First-principles data

| Crystal | Theory | Shortest bond from adsorbate Nb to surface Si [Å] | Shortest bond from adsorbate Nb to surface Nb [Å] | Shortest bond from adsorbate Cl to surface Si [Å] | Shortest bond from adsorbate Cl to surface Nb [Å] | Longest Nb-Cl bond length within the adsorbate [Å] |
|---|---|---|---|---|---|---|
| NbCl5* on Si-terminated NbSi2(10-12) | rev-vdW-DF2 | 2.56 | 3.34 | 2.18 | 2.50 | 2.77 |